[RPBE//rev-vdW-DF2] Langmuir–Hinshelwood step RuF5* + B* → RuF4* + BF* on the (0001) surface of Ru precovered with 23.6 B per nm², 1.02 nm² of surface per periodic cell (remark: the surface itself rearranges; the layer rearranges into a higher form than its reference, and a lower one may exist; an adsorbed state may be short-lived; it may split as it lands; the layer has a lower arrangement that the search missed; the search may have missed a lower arrangement of the layer; only an estimate, as no saddle converged; the top lies below the separated reactants or products): activation energy E_a (reference: reactants adsorbed separately) = -0.01 eV
[rev-vdW-DF2] cyclo[CCH2CH2CHCHCH2CHCH]* + O* → cyclo[CCH2CH2CHCCH2CHCH]* + OH* on Rh(100) (remark: this method missed its lab check): activation energy E_a (reference: reactants adsorbed separately) = 1.18 eV
[r²SCAN+rVV10//rev-vdW-DF2] reaction IrF6* + Si* → IrF5* + SiF* on the Ir(100) surface (remark: the same calculation in rev-vdW-DF2 missed its lab check; the path may rise further; only an estimate, as no saddle converged): activation energy E_a (reference: reactants adsorbed separately) = 0.12 eV
[RPBE//rev-vdW-DF2] ligand-elimination step Pt(CH2CHCH2)* + O* → Pt* + CH2CH(CH2)O* on Pt(111) (remark: the saddle has no imaginary mode on a rigid slab; the saddle is only one stage's, and another may be higher; the barrier may be too low, as DFT didn't follow the whole path; DFT didn't follow the whole path): activation energy E_a (reference: reactants adsorbed separately) = 2.54 eV